* gaseous CHF2Br, name: bromodifluoromethane: ωB97X-D3(BJ) θ(F–C–H) 110 °